Calculated properties

Crystal; Symmetry; Case; Theory; Remark; net magnetic moment μ [Bohr magnetons per atom]
CoSe; Cmcm; -1% biaxial strain in the (001) plane; RPBE; -; 0.00
Mn3Fe3Sn2N2; #115; -; GGA-PBE; -; 1.10
MoCo2Al; #225; +3% uniaxial strain along [001]; r2SCAN meta-GGA; -; 0.74
LiNiMnO4; Imma; -; r2SCAN meta-GGA; -; 0.57
MnPtCoPd; P4mm; on the lattice of MnFeCoPd; GGA-PBEsol; -; 1.49
TaVCo4; #216; -3.6% uniaxial strain along [001], other dimensions held; GGA-PBEsol; doubtful; 0.00
VSnSe3S; -; two-dimensional (2D) nanosheet, -1.6% biaxial strain in its plane; GGA-PBEsol; -; 0.09
FeIr3Ni3Ge; #99; -; r2SCAN meta-GGA; not the ground state; 0.63